| Formula | Symmetry | Case | Method | Result |
|---|---|---|---|---|
| SrMgIn4Pd2 | Immm | - | r²SCAN | density of states within about 0.4 eV of the Fermi level 0.365 states/eV per atom; highest zone-centre vibration of the computed cell 332.5 cm⁻¹; energy of mixing from SrMg5Pd2 and SrIn5Pd2 in the Immm structure -64.73 meV/atom |
| HfTaO4 | I41md | - | r²SCAN | density of states within about 0.4 eV of the Fermi level 0.478 states/eV per atom |
| La2CuZnN | P4/mmm, no. 123 | - | v2-sregTM | density of states within about 0.4 eV of the Fermi level 0.635 states/eV per atom |
| Ta4Pt | Fmmm, no. 69 | - | r²SCAN | density of states within about 0.4 eV of the Fermi level 0.950 states/eV per atom; highest zone-centre vibration of the computed cell 192.0 cm⁻¹ |
| Mg2LaZnHg | Cmcm, no. 63 | - | r²SCAN | density of states within about 0.4 eV of the Fermi level 0.696 states/eV per atom; highest zone-centre vibration of the computed cell 260.6 cm⁻¹ |
| NaAgCdPbO4 | I-4, no. 82 | - | r²SCAN | density of states within about 0.4 eV of the Fermi level 0.463 states/eV per atom; highest zone-centre vibration of the computed cell 543.2 cm⁻¹; energy of mixing from Ag2CdPbO4 and Na2CdPbO4 in the I-42m structure -1.217 meV/atom |
| Zr3Ti6CN2 | C2/m | +2.4% biaxial strain in the (001) plane, other dimensions held | r²SCAN | density of states within about 0.4 eV of the Fermi level 0.678 states/eV per atom; energy relative to the unstrained cell 17.97 meV/atom; mean in-plane stress, positive in tension 7.335 GPa |
| Pd3Ag2AuO6 | P2/m, no. 10 | - | PBEsol | density of states within about 0.4 eV of the Fermi level 0.355 states/eV per atom; shear modulus (Hill average) 23.88 GPa; Young's modulus (Hill average) 67.87 GPa; highest zone-centre vibration of the computed cell 602.2 cm⁻¹; energy of mixing from PdAgO2 and PdAuO2 in the Pmmm structure -18.84 meV/atom; Poisson's ratio (Hill average) 0.421 |